Computed values

According to PBE+D3(BJ), ZrVS₄ in P3̄m1 (under biaxial strain of +1% in the (0001) plane, other dimensions fixed) has a magnetic moment of 0.17 μ_B/atom.
According to DFT (PBEsol), Eu₂GaAl₃ in R3̄m (-1.5% (0001) biaxial strain) has a magnetic moment of 2.32 μ_B/atom.
According to DFT (PBE), ReSnS₂Te₂ in P6̄m2 has a magnetic moment of 0.00 μ_B/atom.
According to SCAN, V₃Mn₃Sn₂ in P6̄m2 (-0.8% (0001) biaxial strain) has a magnetic moment of 0.59 μ_B/atom.
At the DFT (PBE) level, YMnSi in P4/nmm shows a magnetic moment of 0.61 μ_B/atom.
According to DFT (PBE), MnCu₅ in P2/m (uniaxial [001] strain of +2.25%) has a magnetic moment of 0.60 μ_B/atom.
At the HSE06 hybrid DFT level, a sheet of CrNbTe4 shows a magnetic moment of 0.48 μ_B/atom.
According to DFT-LDA, FeCo3 in Pm-3m has a magnetic moment of 1.27 μ_B/atom.
At the HSE03 level, CoNi₂WO₆ in R3 (P = 8 GPa) shows a magnetic moment of 0.30 μ_B/atom.
At the DFT (PBEsol) level, Fe₃Pd in P6̄m2 (remark: doubtful) shows a magnetic moment of 0.73 μ_B/atom.
According to r2SCAN meta-GGA, double perovskite Ca₂MnReO₆ in P2₁/c has a magnetic moment of 0.40 μ_B/atom.
According to DFT (PBEsol), Mn3FeSi4 in R3 has a magnetic moment of 0.34 μ_B/atom.